First-principles data

W5Mo (space group C2/m, No. 12), (110) surface plane, t_film = 9.0 Å by DFT (PBEsol) → density of states within about 0.2 eV of the Fermi level 0.783 states/eV per atom
full-Heusler LiRhGa2, Fe at the Rh position (Fe_Rh), 1/8 substitution by r2SCAN meta-GGA → substitution energy 1.76 eV
Pb5Sn2Se7 (space group C2/m), (010) surface, 13.4 Å film by DFT (PBEsol) → ionization energy 4.35 eV
Ta2Ru5Rh (space group Amm2) by rVV10 → volume 15.2 Å³/atom
ordered CdS0.5Se0.5 (space group R3m, No. 160), neutral Cd vacancy (V_Cd) (site 4 of 8), 48-atom host supercell, chemical potentials taken from the elemental phases by DFT (PBEsol) → defect formation energy 3.36 eV
Fe3Co2 (space group P4/mmm), (101) surface, 11.0 Å film by r2SCAN meta-GGA → density of states within about 0.2 eV of the Fermi level 0.475 states/eV per atom, spin polarisation near the Fermi level -47.43 %, largest spin moment on one atom 3.252 μB
SrPdMnGe2 (space group I-4m2, No. 119), (100) surface plane, t_film = 8.5 Å by PET-OMat-S (machine-learned potential) → surface energy 1.00 J/m2
WPtNi (space group I4mm, No. 107), (100) surface plane, t_film = 4.1 Å by DFT (PBEsol) → surface energy 2.97 J/m2
Hf3RhCo2 (space group P4/mmm, No. 123) by PBEsol+DMFT → largest lasting moment of a d shell in the paramagnet 0.533 μB, largest instantaneous moment of a d shell 1.495 μB, mass enhancement of the quasiparticles 1.607
Sr2Au4ZnAl3 (space group C222), Pt substituting for Au (site 1 of 3), 1 in 12 by r2SCAN meta-GGA → substitution energy -0.87 eV
Cr8B3C (space group C2, No. 5) by DFT (PBEsol) → energy of formation -0.33 eV/atom
Ca5Ge3 (space group I4/mcm, No. 140) by HSE06 hybrid DFT → density of states within about 0.4 eV of the Fermi level 0.393 states/eV per atom
La2Pd3AuAs4 (space group P-4m2, No. 115), neutral As vacancy (V_As) (site 3 of 3), calculated in a cell of 30 atoms by optPBE-vdW → density of states within about 0.4 eV of the Fermi level 0.418 states/eV per atom
Au2Ag3In2 (space group C2/m, No. 12) by OFR2 → computed band gap 0.00 eV
TaCoCuAl (space group F-43m), (110) surface, 4.2 Å film by HISS+SOC → computed smallest direct gap 0.467 eV
Cu2HgSnS4 (space group I-42m), Al substituting for Sn, 1 in 4 by DFT (PBEsol) → substitution energy -1.45 eV
HfNb2WC3 (space group R3m), Mo substituting for Nb (3-fold site), 1 in 14 by MS0 (remark: doubtful: it includes the strain energy of another functional's geometry) → substitution energy 0.46 eV
ordered KAlSe0.5S0.5Te (space group C2, No. 5) by r2SCAN meta-GGA → energy of formation -1.14 eV/atom
Au3In5Sb (space group Imm2), (010) surface, 20.9 Å film by DFT (PBEsol) → surface energy 0.69 J/m2
Pt2Ni2Cu2Al9 (space group P-3m1, No. 164) by vdW-DF3-opt1 → density of states within about 0.4 eV of the Fermi level 0.214 states/eV per atom
La2RuSi (space group R3m, No. 160), neutral Ru self-interstitial (Ru_i), 28-atom host supercell, chemical potentials taken from the elemental phases by SG4 (remark: doubtful: it includes the strain energy of another functional's geometry) → defect formation energy 0.40 eV
RuCo2Ni2RhAl6 (space group Pmm2, No. 25) by MACE-MPA-0 (machine-learned potential) → transverse speed of sound in a polycrystal 3.805 km/s, elastic Debye temperature 544.6 K
RuAl6 (space group Cmcm, No. 63), Ge at the Ru position (Ge_Ru), 1/4 substitution by AM05 (remark: doubtful: it includes the strain energy of another functional's geometry) → substitution energy 3.85 eV
CsK2OsO4 (space group I-4m2, No. 119) by r2SCAN meta-GGA (remark: doubtful) → largest spin moment on one atom 0.467 μB